Within r2SCAN+rVV10, hexagonal molybdenum(IV) sulfide (MoS2) [P-6m2, #187] is found to have an energy separation between the two highest valence bands of 1.85 eV.

trigonal Ce2AsON [P3m1, #156] was studied in DFT-r2SCAN, where its energy separation between the two highest valence bands equals 0.00 eV.

tetragonal Ba2BeN2 [I4/mmm, #139] was studied in DFT-r2SCAN, where its energy separation between the two highest valence bands equals 0.00 eV.

KSr2BiF8 [I4/mmm] was studied in DFT-r2SCAN, where its energy separation between the two highest valence bands equals 1.13 eV.

Ba2CdS3 [Pnma] was studied in r2SCAN+rVV10, where its energy separation between the two highest valence bands equals 0.00 eV.

Within r2SCAN+rVV10, rhombohedral GaSnBr3 [R3c, #161] is found to have an energy separation between the two highest valence bands of 0.04 eV.

orthorhombic K3B5O8(OH)2 [Fdd2, #43] was studied in DFT-r2SCAN, where its energy separation between the two highest valence bands equals 0.00 eV.

La3AgSnS7 [P63] was studied in DFT-r2SCAN, where its energy separation between the two highest valence bands equals 0.00 eV.

Within r2SCAN+rVV10, monoclinic BiAuS2 [Pm, #6] is found to have an energy separation between the two highest valence bands of 0.10 eV.

rhombohedral Na4In3AlS8 [R-3m, #166] was studied in DFT-r2SCAN, where its energy separation between the two highest valence bands equals 0.07 eV.

monoclinic C22H18Br2N2O8 [C2/m, #12] was studied in r2SCAN+rVV10, where its energy separation between the two highest valence bands equals 0.00 eV.

Within r2SCAN+rVV10, monoclinic C9H18N2O4 [P21, #4] is found to have an energy separation between the two highest valence bands of 0.00 eV.

monoclinic CaHfGeO5 [C2/c, #15] was studied in DFT-r2SCAN, where its energy separation between the two highest valence bands equals 0.06 eV.

Within DFT-r2SCAN, monoclinic AgAuS2 [P21/c, #14] is found to have an energy separation between the two highest valence bands of 0.37 eV.

Within DFT-r2SCAN, monoclinic Nd2NF3 [C2/m, #12] is found to have an energy separation between the two highest valence bands of 0.68 eV.

triclinic C2H12F6N6Zr [P-1, #2] was studied in r2SCAN+rVV10, where its energy separation between the two highest valence bands equals 0.00 eV.

Within DFT-r2SCAN, rhombohedral Nd3ScO6 [R-3, #148] is found to have an energy separation between the two highest valence bands of 0.00 eV.

Within r2SCAN+rVV10, monoclinic KAsSe2 [Cc, #9] is found to have an energy separation between the two highest valence bands of 0.00 eV.

Within DFT-r2SCAN, orthorhombic BaCd(SeO3)2 [Pnma, #62] is found to have an energy separation between the two highest valence bands of 0.00 eV.

Within r2SCAN+rVV10, monoclinic C14H12CdN8S2 [C2/c, #15] is found to have an energy separation between the two highest valence bands of 0.00 eV.

Within r2SCAN+rVV10, monoclinic C11H13FO4 [C2, #5] is found to have an energy separation between the two highest valence bands of 0.00 eV.

rhombohedral YBrF2 [R-3m, #166] was studied in r2SCAN+rVV10, where its energy separation between the two highest valence bands equals 0.00 eV.

Within DFT-r2SCAN, monoclinic NbVIr2Sn2 [Pm, #6] is found to have an energy separation between the two highest valence bands of 0.02 eV.

tetragonal Au2CdAt4 [I-42m, #121] was studied in r2SCAN+rVV10, where its energy separation between the two highest valence bands equals 0.00 eV.